First-principles data

A recoiling N atom in Si2N2O (sinoite structure, axes c < b < a, bonded to 3 Si, 200-atom cell at 0 K, kicked about 3° off the line of one of its bonds, towards that neighbour, 3° from pointing at a bonded neighbour, 167° from the c axis, on a line that passes 0.1 Å from the Si atom 1.7 Å ahead) was studied in r2SCAN molecular dynamics, where its maximum excursion d_max of the primary knock-on atom (PKA) following a recoil of 35.7 eV equals 1.39 Å, its maximum excursion d_max of the primary knock-on atom (PKA) following a recoil of 42.8 eV equals 1.66 Å, its maximum excursion d_max of the primary knock-on atom (PKA) following a recoil of 51.4 eV equals 2.92 Å, its maximum excursion d_max of the primary knock-on atom (PKA) following a recoil of 61.6 eV equals 3.07 Å, its maximum excursion d_max of the primary knock-on atom (PKA) following a recoil of 67.5 eV equals 3.18 Å and its maximum excursion d_max of the primary knock-on atom (PKA) following a recoil of 74 eV equals 3.30 Å. Within HSE, interstitial O near the interface of amorphous HfO2 on amorphous Al2O3 (0.9 Å into the amorphous Al2O3 from interface 2, bonded to 2 O at charge +2, bonded to 2 Al + 2 Hf at charge -2) (remark: one site in one model; a metastable level; its depth differs with its charge; this method missed its lab check) is found to have an ε(+2/+1) − E_VBM, a-HfO2 of 1.15 eV, a CTL (+2/+1) depth below the a-HfO2 CBM of 4.41 eV, an ε(+2/+1) − E_VBM, a-Al2O3 of 0.94 eV and a CTL (+2/+1) depth below the a-Al2O3 CBM of 4.50 eV. Within r²SCAN, interstitial O in amorphous In-Ga-Zn oxide (In:Ga:Zn = 5:1:6) (at a site where it rests at charge 0 as a peroxide ion, with O bonded to Ga at 1.88 Å, In at 2.37 Å, and O bonded to Zn at 2.01 Å, Zn at 2.12 Å, In at 2.36 Å, Fermi level at the conduction band minimum, against ½O2) (remark: a learned potential made the glass; not checked against measurements, and a related check on crystals missed; a single hole may be bound too weakly; one site in one model; includes a lasting rearrangement of the glass) is found to have a charged-state formation energy (q = -1) of 0.07 eV. An H atom (of a hydroxyl; nearest O at 0.998 and 1.78 Å; its O has Ga at 1.88 Å (which has 4 O), Ga at 1.89 Å (4 O)) at an O vacancy holding two H (charge +2; as one H on metal and a hydroxyl; the missing O was bonded to 2 Ga and 2 Zn; nearest metals Ga at 1.9 Å, Zn at 1.9 Å, Ga at 2.4 Å, Zn at 2.5 Å and Zn at 3.3 Å) in amorphous gallium-zinc oxide (2:1 Ga:Zn) was studied in LAK on r2SCAN geometries (remark: such values missed their lab check, which had only other elements; a learned potential made the glass), where its C_Q(²H) equals 0.198 MHz and its asymmetry parameter η of the electric field gradient tensor equals 0.11. the dissociation step MoP(PF3)3(ad) → MoP(PF3)2(ad) + PF3(ad) on β-Mo2N(001) with mixed Mo/N termination was studied in RPBE//rev-vdW-DF2 (remark: this method puts whole depositions too far uphill), where its ΔE of reaction with adsorbates at infinite separation equals 0.54 eV. Within r²SCAN, GaAs (F-43m) with F on 3.12% of the As sites (6.9×10²⁰ cm⁻³) (ordered neutral dopants, lattice constants fixed at pristine r2SCAN values, dopant site symmetry mm2, SOC neglected) (remark: not checked against measurements) is found to have a ΔE_VBM (doped minus undoped, host cores aligned) of -0.093 eV, a VBM spectral weight of 86 %, a VBM weight on F of 0.4 %, a shift of the conduction band minimum on doping, referenced to the host atomic cores of 0.121 eV, an unfolded spectral weight of the conduction band minimum of 79 % and a F contribution to the conduction band minimum of 0.1 %. Within optB88-vdW//rev-vdW-DF2, the reaction Pt(PF3)* → Pt* + PF3* on Pt(111) (remark: the same calculation in rev-vdW-DF2 missed its lab check) is found to have a transition-state energy relative to the adsorbed reactant of 0.57 eV. Within ωB97M(2) with measured sublimation enthalpies and rev-vdW-DF2's formation energy of the solid, the reaction Ti(N(CH3)2)3Cp(g) + 11 AlH(CH3)2(g) → TiAl(s) + 10 Al(CH3)3(g) + 3 HCN(g) + 7/2 H2(g) (remark: the same calculation in ωB97M-V missed its lab check) is found to have a heat of reaction at 298 K (ΔH) of -1.57 eV.